F-terminated Si(100)-(2×1) (one F per dimer atom), recoil ejection of F from the surface, kick 50° from the outward normal at a random open azimuth to the F atom, which has 1 F-Si bond to the surface and is outermost, 1.18 nm² cell at 0 K / r2SCAN meta-GGA (remark: this method missed its lab check on differences between elements' cohesive energies) / vertical dissociation energy for removing a neutral fluorine atom at fixed geometry 5.72 eV